Relaxed structures from a DFT study of these cases:
- cleavage on the (101) plane of TiAl3 (I4/mmm); D022 structure
- the (101) surface of TiAl3 (I4/mmm); D022 structure

They can include metastable forms, forms that only their symmetry keeps from distorting, and reference structures, such as a clean host or a free molecule. Many lattices were held, and may come from another functional. Learned potentials proposed many of the starting structures, and made any amorphous part.

A slab (15 Al and 5 Ti atoms), relaxed in r2SCAN with the first 6 atoms held:
20
Lattice="3.821 0 0 1.9105 4.6868 0 0 0 29.1" pbc="T T F"
Al 1.911 1.161 12.356
Al 1.911 3.894 13.228
Al 3.821 1.94 14.101
Ti 3.821 4.673 14.973
Al 1.911 2.719 15.845
Al 3.821 0.765 16.717
Al 1.911 0.374 6.4
Al 1.911 3.399 7.109
Ti 3.821 1.542 7.954
Al 3.821 4.257 8.907
Al 1.911 2.297 9.735
Al 3.821 0.377 10.615
Ti 3.821 3.109 11.479
Al 3.821 3.497 17.589
Ti 1.911 1.547 18.466
Al 1.911 4.278 19.342
Al 3.821 2.345 20.22
Al 1.911 0.36 21.112
Ti 1.911 3.082 22.001
Al 3.821 1.204 22.74

A slab (15 Al and 5 Ti atoms), relaxed in r2SCAN with the first 6 atoms held:
20
Lattice="3.821 0 0 1.9105 4.6868 0 0 0 29.1" pbc="T T F"
Al 3.821 1.94 12.356
Ti 3.821 4.673 13.228
Al 1.911 2.719 14.101
Al 3.821 0.765 14.973
Al 3.821 3.498 15.845
Ti 1.911 1.544 16.717
Ti 3.821 1.536 6.392
Al 3.821 4.265 7.065
Al 1.911 2.396 7.975
Al 3.821 0.38 8.856
Ti 3.821 3.112 9.733
Al 1.911 1.162 10.609
Al 1.911 3.894 11.482
Al 1.911 4.279 17.587
Al 3.821 2.324 18.467
Al 1.911 0.364 19.365
Ti 1.911 3.135 20.19
Al 3.821 1.19 21.041
Al 3.821 4.024 22.088
Al 1.911 1.989 22.715

A slab (15 Al and 5 Ti atoms, net moment 1.4 μB), relaxed in r2SCAN with the first 6 atoms held:
20
Lattice="3.821 0 0 1.9105 4.6868 0 0 0 29.1" pbc="T T F"
Al 1.91 1.161 12.356
Al 1.91 3.894 13.228
Al 3.821 1.94 14.101
Ti 3.821 4.673 14.973
Al 1.91 2.719 15.845
Al 3.821 0.765 16.717
Al 1.91 0.371 6.397
Al 1.91 3.399 7.112
Ti 3.821 1.54 7.952
Al 3.821 4.258 8.905
Al 1.91 2.298 9.734
Al 3.821 0.377 10.613
Ti 3.821 3.109 11.479
Al 3.821 3.498 17.59
Ti 1.91 1.553 18.462
Al 1.91 4.286 19.345
Al 3.821 2.347 20.216
Al 1.91 0.366 21.112
Ti 1.91 3.098 21.989
Al 3.821 1.206 22.756

A slab (30 Al and 10 Ti atoms, net moment 2.5 μB), relaxed in r2SCAN with the first 12 atoms held:
40
Lattice="1.9105 4.6868 0 -5.7315 4.6868 0 0 0 29.1" pbc="T T F"
Al -3.821 5.848 12.356
Al 0 5.848 12.356
Al -1.911 3.894 13.228
Al -3.821 8.581 13.228
Al 0 1.94 14.101
Al -1.911 6.627 14.101
Ti -3.821 4.673 14.973
Ti 0 4.673 14.973
Al -1.911 2.719 15.845
Al -3.821 7.406 15.845
Al 0 0.765 16.717
Al -1.911 5.452 16.717
Al -3.822 5.068 6.399
Al -0.001 5.068 6.399
Al -1.913 3.41 7.112
Al -3.823 8.097 7.112
Ti -0.001 1.544 7.953
Ti -1.911 6.231 7.953
Al -3.82 4.262 8.903
Al 0.001 4.262 8.903
Al -1.91 2.303 9.731
Al -3.821 6.99 9.731
Al -0.001 0.38 10.612
Al -1.911 5.067 10.612
Ti 0 3.11 11.478
Ti -1.91 7.797 11.478
Al -3.821 3.495 17.593
Al 0 3.495 17.593
Ti -3.821 6.237 18.461
Ti 0 6.237 18.461
Al -1.909 4.282 19.346
Al -3.819 8.969 19.346
Al 0 2.34 20.217
Al -1.91 7.026 20.217
Al -3.819 5.044 21.117
Al 0.002 5.044 21.117
Ti -1.908 3.091 21.987
Ti -3.819 7.778 21.987
Al 0.002 1.199 22.755
Al -1.909 5.886 22.755

A slab (30 Al and 10 Ti atoms), relaxed in r2SCAN with the first 10 atoms held:
40
Lattice="1.9105 4.6868 0 -5.7315 4.6868 0 0 0 29.9" pbc="T T F"
Al -1.91 3.894 13.228
Al -3.821 8.581 13.228
Al 0 1.94 14.101
Al -1.91 6.627 14.101
Ti -3.821 4.673 14.973
Ti 0 4.673 14.973
Al -1.91 2.719 15.845
Al -3.821 7.406 15.845
Al 0 0.765 16.718
Al -1.91 5.452 16.718
Al -3.831 5.078 6.39
Al -1.9 3.485 7.126
Al -3.832 8.151 7.149
Ti 0.017 1.58 7.992
Ti -1.936 6.265 7.985
Al 0.003 4.321 8.817
Al -3.824 4.276 8.923
Al -1.912 2.332 9.715
Al -3.82 7.037 9.753
Al -0.013 0.385 10.606
Al -1.902 5.072 10.609
Ti -0.008 3.112 11.467
Ti -1.902 7.801 11.485
Al -3.821 5.845 12.357
Al 0.002 5.848 12.356
Al -3.82 3.501 17.589
Al -0.001 3.498 17.59
Ti -3.829 6.231 18.461
Ti 0.009 6.234 18.479
Al -1.898 4.274 19.34
Al -3.83 8.961 19.337
Al 0.002 2.327 20.231
Al -1.911 6.996 20.193
Al -3.818 5.07 21.023
Al -0.003 5.025 21.129
Ti -1.928 3.08 21.954
Ti -3.796 7.768 21.961
Al -0.01 1.174 22.82
Al -1.899 5.882 22.797
Al -3.811 4.268 23.556

A slab (30 Al and 10 Ti atoms, net moment 2.7 μB), relaxed in r2SCAN with the first 12 atoms held:
40
Lattice="3.821 0 0 0 9.3736 0 0 0 29.1" pbc="T T F"
Al 1.911 1.161 12.356
Al 0 5.848 12.356
Al 1.911 3.894 13.228
Al 0 8.581 13.228
Al 0 1.94 14.101
Al 1.911 6.627 14.101
Ti 0 4.673 14.973
Ti 1.911 9.36 14.973
Al 1.911 2.719 15.845
Al 0 7.406 15.845
Al 0 0.765 16.717
Al 1.911 5.452 16.717
Al 1.911 0.38 6.399
Al 0 5.067 6.399
Al 1.911 3.41 7.112
Al 0 8.097 7.112
Ti 0 1.548 7.953
Ti 1.911 6.235 7.953
Al 0 4.264 8.903
Al 1.911 8.95 8.903
Al 1.911 2.303 9.73
Al 0 6.99 9.73
Al 0 0.381 10.612
Al 1.911 5.068 10.612
Ti 0 3.111 11.478
Ti 1.911 7.798 11.478
Al 0 3.495 17.591
Al 1.911 8.182 17.591
Ti 1.911 1.55 18.46
Ti 0 6.237 18.46
Al 1.911 4.282 19.347
Al 0 8.969 19.347
Al 0 2.34 20.218
Al 1.911 7.027 20.218
Al 1.911 0.359 21.115
Al 0 5.046 21.115
Ti 1.911 3.092 21.987
Ti 0 7.779 21.987
Al 0 1.202 22.756
Al 1.911 5.889 22.756

A slab (30 Al and 10 Ti atoms), relaxed in r2SCAN with the first 10 atoms held:
40
Lattice="3.821 0 0 0 9.3736 0 0 0 29.9" pbc="T T F"
Al 1.911 3.894 13.228
Al 0 8.581 13.228
Al 0 1.94 14.101
Al 1.911 6.627 14.101
Ti 0 4.673 14.973
Ti 1.911 9.36 14.973
Al 1.911 2.719 15.845
Al 0 7.406 15.845
Al 0 0.765 16.718
Al 1.911 5.452 16.718
Al 0 5.061 6.426
Al 1.911 3.403 7.098
Al 0 8.131 7.242
Ti 0 1.602 7.946
Ti 1.911 6.229 8.001
Al 1.911 9.009 8.803
Al 0 4.264 8.932
Al 1.911 2.291 9.73
Al 0 7.009 9.752
Al 0 0.372 10.591
Al 1.911 5.078 10.628
Ti 0 3.105 11.474
Ti 1.911 7.807 11.484
Al 1.911 1.157 12.352
Al 0 5.852 12.368
Al 0 3.502 17.594
Al 1.911 8.181 17.578
Ti 1.911 1.554 18.472
Ti 0 6.226 18.462
Al 0 8.955 19.318
Al 1.911 4.287 19.355
Al 0 2.368 20.216
Al 1.911 7.024 20.195
Al 1.911 0.395 21.014
Al 0 5.024 21.143
Ti 0 7.804 21.945
Ti 1.911 3.057 22
Al 1.911 5.902 22.704
Al 0 1.256 22.848
Al 1.911 8.972 23.52

A slab (30 Al and 10 Ti atoms, net moment 1.1 μB), relaxed in r2SCAN with the first 10 atoms held:
40
Lattice="1.9105 4.6868 0 -5.7315 4.6868 0 0 0 29.9" pbc="T T F"
Al -1.91 3.894 13.228
Al -3.821 8.581 13.228
Al 0 1.94 14.101
Al -1.91 6.627 14.101
Ti -3.821 4.673 14.973
Ti 0 4.673 14.973
Al -1.91 2.719 15.845
Al -3.821 7.406 15.845
Al 0 0.765 16.718
Al -1.91 5.452 16.718
Al -3.828 5.077 6.381
Al -1.905 3.487 7.13
Al -3.826 8.148 7.142
Ti 0.016 1.578 7.986
Ti -1.93 6.264 7.985
Al -0.001 4.318 8.816
Al -3.823 4.273 8.921
Al -1.91 2.332 9.717
Al -3.822 7.035 9.751
Al -0.014 0.384 10.606
Al -1.902 5.072 10.61
Ti -0.007 3.113 11.47
Ti -1.903 7.802 11.483
Al -3.822 5.846 12.357
Al 0.002 5.848 12.356
Al -3.82 3.5 17.589
Al -0.002 3.498 17.59
Ti -3.828 6.231 18.463
Ti 0.008 6.233 18.476
Al -1.896 4.275 19.34
Al -3.83 8.961 19.336
Al 0 2.327 20.229
Al -1.909 6.998 20.195
Al -3.819 5.073 21.025
Al 0.001 5.029 21.13
Ti -1.926 3.082 21.96
Ti -3.801 7.769 21.961
Al -0.005 1.172 22.816
Al -1.905 5.885 22.804
Al -3.814 4.269 23.565
